Calculated properties

HSE06 gives hexagonal BiTeF (P6_3mc) (remark: doubtful: it includes the strain energy of another functional's geometry) a formation energy per atom of -1.14 eV atom⁻¹.